Calculated properties

When an extra C atom in amorphous MoN (in one cell, at the most stable site, with nearby atoms Mo 2.02, Mo 2.07, Mo 2.07, Mo 2.12, Mo 2.16 Å away) is calculated with DFT (r2SCAN) (remark: a most stable site has a host atom moved to another place, and a lower one may have been missed; a learned potential made the glass), the C vib. freq. (lowest of 3, fixed host) is 473 cm⁻¹, the C local vibrational mode (LVM) frequency (middle of three, fixed host) is 660 cm⁻¹ and the highest of the three normal-mode frequencies of carbon in a rigid host is 756 cm⁻¹. When the first intermediate in the aqueous cleavage of the Ge-Ge bond of Ge(GeH3)2(OH)-GeH3 (a cluster model of germanium) by HF with H3O⁺ (3 further explicit waters, etchant at 1 mol/L, its parts already together, associative path; at this point: adduct) is calculated with ωB97M-V/SMD//B3LYP-D4, the Ge(central)–Ge(leaving) Wiberg index is 0.97, the IAO charge on the central Ge atom is 0.44 e, the IAO atomic charge on the departing Ge atom is 0.30 e and the Wiberg bond index (WBI) for the new Ge-F bond is 0.43. We ran PBEsol on HSE06 geometries on the C_N–C_N pair in disilicon dinitride oxide (Si2N2O) [Cmc21, no. 36] (charge 0, spin 1, about C1 symmetry, nucleus: Si with 1 O at 1.62 Å, 2 N at 1.72 to 1.73 Å and 1 C at 1.80 Å, 4.15 Å from the atom with the most spin) (remark: the isotropic part lacks core polarization) and found that its isotropic part of the ²⁹Si hyperfine tensor is 14.8 MHz and its anisotropic ²⁹Si hyperfine constant b (A∥ = a + 2b) is -0.57 MHz. When a free-standing wurtzite (P6_3mc) GaN(0001) slab with 6 cation layers (2×2 cell, with 2 × (OH⁻ added on the positive face and H⁺ added on the negative face) per 35 Å² cell) is calculated with r2SCAN+rVV10 (remark: not checked against measurements), the effective coordination number (ECN) in cation layer 1, counting from the positively polarised face is 4.1, the effective coordination number (ECN) in cation layer 2, counting from the positively polarised face is 3.8, the effective coordination number (ECN) in cation layer 3, counting from the positively polarised face is 3.9, the effective coordination number (ECN) in cation layer 4, counting from the positively polarised face is 3.9, the effective coordination number (ECN) in cation layer 5, counting from the positively polarised face is 3.9 and the effective coordination number (ECN) in cation layer 6, counting from the positively polarised face is 3.8. When the H_i–N_O pair in hexagonal lanthanum(III) oxide [P-3m1, no. 164] (charge -1, spin 1/2, on the O site with 6 La at a mean 2.73 Å, about C3v symmetry, nucleus: La with 7 O at 2.30 to 2.78 Å, 4.6 Å from the atom with the most spin, mean of 3 alike) is calculated with DD-PBE0 on HSE06 geometries (remark: this charge is never the stable one), the Voronoi spin population of the atom is 0.005 electrons. We ran DFT (r2SCAN) on the Si_In–Mg_In pair in zinc-blende indium(III) phosphide (charge 0, Cs symmetry, local vibrational mode: the 10th highest of 12 found about its light atoms, in a phonon gap) (remark: further local modes may be missing) and found that its fractional contribution to the mode kinetic energy from a P neighbour 2.28 Å away from the Si of the defect is 0.02, its kinetic energy distribution (KED) fraction for one indium atom in the vicinity of the defect is 0.02, its lesser of the fractional contributions to the mode kinetic energy from the 2 P neighbours 2.51 Å away from the Mg of the defect is 0.02 and its angle of the mode eigenvector to a ⟨110⟩ axis at the defect's silicon atom is 11 deg. When the gas-phase protolysis MoHCp(CO)3 + HI → MoCpI(CO)3 + H2 is calculated with ωB97M-V//ωB97X-D3(BJ) (remark: this method missed its lab check on transition metals' reaction enthalpies), the molar reaction enthalpy ΔrH at T = 298 K is -62.7 kJ/mol, the Gibbs free energy of reaction at 100 °C and 1 bar is -50.1 kJ/mol, the Gibbs free energy of reaction at 200 °C and 1 bar is -46.8 kJ/mol, the Gibbs free energy of reaction at 300 °C and 1 bar is -43.6 kJ/mol and the Gibbs free energy of reaction at 400 °C and 1 bar is -40.5 kJ/mol. We ran r2SCAN+rVV10 on an unsupported 6-cation-layer (111) slab cleaved from ferroelectric o-Hf0.5Zr0.5O2 (Pca21) (polar axis c, Hf and Zr in alternate planes, 1×2 cell, with 2 × (OH⁻ added on the positive face and H⁺ added on the negative face), doped with 1 Si for Hf per 91 Å² cell, dopants in the outermost cation layer at the polarization's negative face) (remark: this method missed its lab check) and found that its ΔE_seg of Si from the film centre (favourable if < 0) is -1.662 eV per Si. When an O atom (bonded to 3 In; 3.71 Å from the defect) at an O vacancy holding one H (charge -1; as H on metal; the missing O was bonded to 1 In, 1 Ga and 2 Zn; nearest metals Ga at 1.8 Å, Zn at 1.8 Å, In at 2.4 Å, Zn at 2.4 Å and Ga at 2.6 Å) in amorphous oxide with a metal composition of In:Ga:Zn = 3:2:1 is calculated with LAK on r2SCAN geometries (remark: such values missed their lab check; a learned potential made the glass; it may ionize in a larger cell; metals trap two of the electrons, and in HSE06 such forms are almost never as stable as charge +1), the ¹⁷O C_Q is 5.17 MHz. When the etch step (*Cl)3(*O)(*OH)ZrCl → the surface without it + ZrCl4(g) (ZrCl4 leaving; once the site has reacted with 4 HCl) on clean monoclinic ZrO2(001) surface (1.07 nm² cell) is calculated with r2SCAN+rVV10 (remark: not checked against measurements; the surface is metastable, as it has a lower form), the reaction energy to separated products is 2.65 eV. When Si2H6* + Cl* ⟶ SiH3SiH2* + HCl* on the mixed Ni-Si termination of NiSi(010) with axes b < a < c is calculated with RPBE//rev-vdW-DF2 (remark: not checked against measurements; an adsorbate has partly split), the reaction energy for separately adsorbed reactants and products is 0.83 eV. When a supported Fe_5 cluster on 1L HfS2 (1T polytype) (lowest form found, unreacted with the surface) is calculated with rev-vdW-DF2 (remark: the same calculation in r2SCAN+rVV10 missed its lab check; rests on an intact structure that is metastable against reacting with the surface; a cluster reacted with the surface in this method; the flat form isn't level), the fragmentation energy into adsorbed clusters of 3 and 2 atoms is 0.14 eV. When the first transition state in the aqueous cleavage of the Si-N bond of Si(NH2)2(OH)-NHSiH3 (a cluster model of silicon nitride) by HF with acetic acid (3 further explicit waters, etchant at 1 mol/L, its parts already together, associative path; at this point: Si-F forms) is calculated with ωB97M-V/SMD//B3LYP-D4, the WBI of the forming Si–F bond is 0.16. We ran r2SCAN+rVV10 on the reaction F* + SiF3* → SiF4 (ligand's removal by a reducing agent's fragment; following SiF4 → SiF3* + F*; the grafted Si is bonded to one Al of the surface) on bare Al(111) (1.10 nm² cell) (remark: other bonds change too; the reference surface isn't in its lowest form) and found that its change in zero-point energy on reaction to the separated products is 0.04 eV. We ran hybrid DFT (HSE06) on the Ta_Hf–N_O pair in ferroelectric orthorhombic hafnium dioxide (charge +1, spin 1/2, on the O site with 3 Hf at a mean 2.10 Å, about C1 symmetry, nucleus: O with 1 Ta at 2.07 Å and 2 Hf at 2.08 to 2.18 Å, 2.63 Å from the atom with the most spin) (remark: the electron may be partly the host's own) and found that its smallest-magnitude principal value of the ¹⁷O hyperfine tensor is -1.12 MHz, its oxygen-17 hyperfine interaction tensor eigenvalue with the middle absolute value is -1.36 MHz, its ¹⁷O principal hyperfine coupling constant (largest in magnitude) is -19.8 MHz and its core-polarization contribution to the ¹⁷O isotropic hyperfine coupling constant is 4.93 MHz. When the formation of [GeF3]⁻ from [GeF2(H2O)] and F⁻ in water with release of H2O is calculated with ωB97M-V/C-PCM//B3LYP-D4 with no outer waters (remark: the same calculation in ωB97M-V/SMD missed its lab check), the decadic logarithm of the complexation constant at 25 °C is 20.8. When an extra Sb atom in amorphous Hf41Si11N48 (relaxed from the largest voids, mean over sites) is calculated with RPBE on r2SCAN geometries (remark: not checked against measurements; a learned potential made the glass), the solution energy with respect to elemental bulk Sb is 1.11 eV. We ran CCSD(T)//ωB97X-D3(BJ) on the gas-phase dissociative ionization e⁻ + AcOtBu → tBu⁺ + OAc + 2 e⁻ (parent molecule: tert-butyl acetate) and found that its thermochemical threshold at 0 K is 10.64 eV. When a Pt_i center in ordered In0.25Al0.75As [P-43m, no. 215] (an ordered alloy) is calculated with hybrid DFT (HSE06) (remark: a lower state may be missing; this method missed its lab check on levels), the FWHM at room temperature of the luminescence from electron capture by a centre of charge +1 is 0.36 eV. When the reaction Hf(NH3)Br4* → Hf(HBr)(NH2)Br3* on Hf/N-terminated HfN(100) is calculated with r2SCAN+rVV10//rev-vdW-DF2 (remark: this method puts whole depositions too far uphill), the reaction energy for separately adsorbed reactants and products is 1.63 eV. We ran DFT (r2SCAN) on a freestanding [110]-oriented nanowire, 1.84 nm in diameter, of titanium mononitride (TiN) [Fm-3m, no. 225] (84 atoms per repeat, as Ti42N42) (remark: this method missed its lab check on elements' work functions; magnetic here, unlike the bulk, perhaps spuriously) and found that its work function Φ is 4.11 eV. When hafnium at the coincidence interface joining the (111) face of copper to the tantalum-terminated (0001) face of trigonal Ta2N (one solute atom per 0.72 nm², matched at 13:9 surface cells, rotated by 13.9°, Ta2N strained by -1.2% and -1.2%) is calculated with DFT (r2SCAN) (remark: this method missed its lab check; an idealized interface, with no sites tried inside the Ta2N; the conductor would break within itself first), the Δ(2γ_int) per solute atom in the Rice-Wang model, solute on the Ta2N fracture surface (negative = embrittling) is 0.43 eV and the ΔW_sep (solute on the Ta2N fracture surface) is 0.10 J m-2. When the surface reaction CH3CH(CH3)OH_ads → CH3C(CH3)OH_ads + H_ads on Ru(0001) with 11.8 × 10¹⁴ cm⁻² of preadsorbed F (1.02 nm² cell) is calculated with harmonic transition-state theory on optB88-vdW//rev-vdW-DF2 (remark: the same calculation in rev-vdW-DF2 missed its lab check on clean surfaces' barriers; the barrier may be too high, as the path starts above the reactants' lowest state; the barrier may be too low, as DFT didn't follow the whole path; any barrier to entering the layer is left out; may be too fast, as any rise to the separated fragments isn't counted), the log10 of the reactive sticking probability at 300 °C, assuming no blocking by the layer is -1.7. We ran a mean-field microkinetic model on r2SCAN+rVV10//rev-vdW-DF2 (worse than guessing on published processes) on thermal-mode ALD of Ti5Si3, step 1 TiI4, step 2 SiH2Cl2, on the Ti5Si3(0001) growth surface with both Si and Ti in the terminating layer (doses: 10 Pa for 2 s then 100 Pa for 10 s, with 5 s purges) (remark: this model missed its lab check; some by-products' volatility is assumed; no growth of Ti5Si3; that may be false, as this functional puts deposition too far uphill) and found that its net Si loading per cycle at T = 200 °C is 0.00 atoms/nm² and its net Ti loading per cycle at T = 200 °C is 0.00 atoms/nm². When Mn adatom on freestanding pristine 1H-WSe2 monolayer, biaxially stretched by 6% is calculated with r2SCAN+rVV10 (remark: not checked against measurements; a trap on the path costs more to leave; assumes that the spin changes freely), the permeation barrier across the sheet, referenced to the landing site is 0.49 eV. When V_Al near the SiO2/Al0.25Ga0.75N interface on the polar faces of Al0.25Ga0.75N (3.1 Å into the Al0.25Ga0.75N from interface 1, the metal face, (0001), of Al0.25Ga0.75N against SiO2, at a site bonded to 4 N) is calculated with hybrid DFT (HSE06) (remark: one site in one model), the net magnetic moment (spin only) in charge state -2 is 1 μB, the smallest N-N interatomic distance across the vacant site (charge state -2) is 3.47 Å and the Hirshfeld spin on the main spin-bearing atom, N, q = -2 is 0.76 μB. When intergranular diffusion of N along the Σ5 (310)[001] symmetrical tilt boundary in fcc Ir is calculated with DFT (r2SCAN) (remark: this method missed its lab check), the segregation energy referenced to the solute's lowest-energy site in bulk Ir (negative values favor segregation) is -1.52 eV. We ran DD-PBE0 on HSE06 geometries on the Mo_In–Al_In pair in bixbyite indium sesquioxide [Ia-3, no. 206] (charge +2, spin 1/2, on the In site with 6 O at a mean 2.18 Å and the In site with 6 O at a mean 2.19 Å, about C1 symmetry, nucleus: In with 6 O at 2.12 to 2.38 Å, 3.35 Å from the atom with the most spin) (remark: rough, as it's sensitive to the k-mesh; the isotropic part lacks core polarization) and found that its isotropic hyperfine coupling constant a_iso for ¹¹⁵In is 36.6 MHz and its ¹¹⁵In anisotropic HF coupling A_aniso (A∥ = A_iso + 2A_aniso) is 0.51 MHz. When an O atom (in C6H16O4V; bonded to H and V; accepting 2 H bonds from O, donating an H bond to O; one of 2 alike) of the adsorbed product of the step O-VO(OiPr)2* + H2O → O-V(OH)2(OiPr)2* (earlier: VO(OiPr)3 binds at O-H and loses OiPr as iPrOH) on α-cristobalite SiO2(101) slab with single (Q3) silanols at a coverage of 4.9 nm⁻² (coverage 0.61 per nm²) is calculated with r2SCAN ΔSCF on r2SCAN+rVV10 geometries (remark: not checked against measurements; the product may have lower forms), the core-level O 1s binding-energy shift (relative to O bonded to V in gaseous VO(OiPr)3) is 0.76 eV, the initial-state part of the O 1s shift (relative to O bonded to V in gaseous VO(OiPr)3) is 0.75 eV and the final-state (screening) part of the O 1s shift (relative to O bonded to V in gaseous VO(OiPr)3) is 0.01 eV. When an Ir_Ti center in tetragonal barium titanium oxide [P4mm, no. 99] is calculated with DD-RSH-CAM (remark: the perfect host is probably unstable at 0 K; spin-orbit coupling matters here, and is left out; less sure for a partly filled d or f shell; a charge may not be stable), the ε(1+/0) − Ev is 2.09 eV, the Ec − ε(1+/0) is 2.23 eV, the ε(0/1-) − Ev is 2.10 eV and the Ec − ε(0/1-) is 2.22 eV. When interstitial Ni in amorphous In2O3 (charge -1, Fermi level at mid-gap, mean over cells' lowest sites) is calculated with HSE06 on r2SCAN geometries (remark: not checked against measurements; a learned potential made the glass; charge or spin leaves the guest in some cells; an electronic state is unsure), the solution energy (atomic Ni reference) is -2.36 eV. When EtCOOH adsorbed on Si(111), with one H on each top Si atom (coverage 0.87 per nm², intact) is calculated with ωB97M-V//r2SCAN+rVV10 (remark: not checked against measurements), the ΔE_ads (negative means binding) is -0.31 eV.